Calculated properties

Crystal	Space group	Case	Theory	Remark	Result
amorphous SiO2 with 4.1 OH groups/nm²	-	Sb atom (in C2H6NSb; bonded to N, and to 2 O of the surface) of the adsorbed product of the step O-H* + O-Sb(NMe2)2* → (O)2Sb(NMe2)* + HNMe2 (earlier: Sb(NMe2)3 binds at O-H and loses NMe2 as HNMe2), coverage 0.69 per nm²	r²SCAN on r²SCAN+rVV10 geometries	one small patch, and a learned potential made the glass; the surface is metastable, as it has a lower form; the product may have lower forms; less sure, as electrons probably drifted into a level that the hole pulls down	atoms-in-molecules (AIM) charge on Sb with the core vacancy present and its charge counted 2.24 e; Bader electrons gained by the adsorbate upon core-hole creation (overestimates the charge transfer) 0.34
zinc-blende GaSb	F-43m	O on Sb's site, charge +1, atom: Sb with 4 Ga at 2.60 to 2.68 Å, 5.0 Å from the defect	r²SCAN	-	ground-state q_Bader(Sb) -0.31 e; Sb Bader charge variation ΔQ with respect to the perfect lattice 0.00 e